DFT results

Formula; Symmetry; Case; expt.; Theory; Calculated smallest direct gap [eV]
orpiment (As2S3); P21/c; -; As2S3 (phase not stated): smallest direct gap 2.9 eV (single crystal, optical absorption and reflectivity); HSE06@PBE; 2.946
tin dioxide(10-10); No. 152; 10.6 Å thick film; bulk SnO2 (rutile, P42/mnm): band gap 3.7 eV; RPBE; 1.315
AlGaInN3; No. 4; -; -; DFT (PBEsol); 1.671
CsSrBr3; Pnma; (001) surface, 8.1 Å film; -; HSE06@PBE; 5.297